Computed values

An In atom (bonded to 6 O; 3.54 Å from the defect) at an O vacancy holding one H (charge +1; as H on metal; the missing O was bonded to 2 In and 1 Ga; nearest metals Ga at 1.7 Å, In at 2.4 Å, In at 2.6 Å, In at 3.3 Å and In at 3.6 Å) in amorphous InGaZnO_x (In/Ga/Zn molar ratio 4/1/1) was studied in DFT (r2SCAN) (remark: not checked against measurements; a learned potential made the glass; without the cell's charged background, about 0.2 eV higher per unit of positive charge; with the core hole its sign may differ), where its In 1s binding energy shift in the initial-state approximation, relative to the In mean in the pristine film equals -0.13 eV and its ΔE_B(In 1s, initial state) with respect to the same site in the defect-free cell equals -0.10 eV.